{"formula": "4H-SiC", "sg": "P63mc", "case": "Ag on Si's site, 4H polytype, charge -1, spin 1, on the hexagonal site of Si, about C3v symmetry, nucleus: Si with 4 C at 1.81 to 1.90 Å, 3.31 Å from the atom with the most spin, mean of 3 alike", "xc": "DFT-HSE06", "remark": "the isotropic part lacks core polarization", "principal ²⁹Si hyperfine value (smallest in size) [MHz]": -3.67, "principal ²⁹Si hyperfine value (middle in size) [MHz]": -3.91, "principal ²⁹Si hyperfine value (largest in size) [MHz]": -5.18}